Task: estimate the DFT (r2SCAN) result for SrLaOsO6 (P-31c).
Answer: density of states at the Fermi level with spin-orbit coupling 0.49 per eV per atom

Q: What does r2SCAN+U+rVV10 shifted to the HSE06 gap give for MnNa3Cs3Cl8 (R-3m)?
A: The refractive index for 589 nm light polarised normal to the c axis is 1.63 and the real part of the refractive index for E ∥ c at 589 nm is 1.65.

Task: estimate the r2SCAN+rVV10 result for La4As2PTe (P2/m).
Answer: absorption cross section per unit volume of a small sphere in water from 400 to 700 nm 9.6 μm²/μm³ and absorption cross section per unit volume of a small sphere in water from 700 to 1350 nm 4.9 μm²/μm³

Task: estimate the DFT (r2SCAN) result for Rh2PdK2O6 (C2/m).
Answer: O 2p electron count per atom (filled states) 4.9 and centroid of the occupied O 2p PDOS (E_VBM = 0) -4.19 eV

Task: estimate the r2SCAN+U result for LiPu4F10 (P-1).
Answer: Li-site V_zz -0.02 ×10²¹ V/m²

Task: estimate the hybrid DFT (HSE06) result for Bi2Sr2Ba2O (I4/mmm).
Answer: calculated minimum direct band gap 0.97 eV, bandgap calculated with spin–orbit coupling (SOC) 0.37 eV and calculated smallest same-k valence-to-conduction gap with SOC 0.37 eV

Task: estimate the DFT (r2SCAN) result for Cd2VO7P (Cm).
Answer: effective mass of electrons 6.80 m₀

Task: estimate the r2SCAN shifted to the HSE06 gap result for ReGd3O8 (P2_1/c).
Answer: refractive index n (λ → ∞) 2.36, ε_∞ 5.57, index of refraction at 589 nm 2.50, Δn(λ → ∞) 0.045, birefringence at 589 nm 0.057 and V-number 12